Calculated properties

r²SCAN+D3(BJ) gives GePd2Se6 [#12] a density of 6.741 g/cm³, a mean distance to the nearest neighbour of 2.510 Å, a lattice constant a of 12.35 Å, a lattice constant b of 3.710 Å, a lattice constant c of 8.259 Å and a β of the conventional cell of 98.59 °.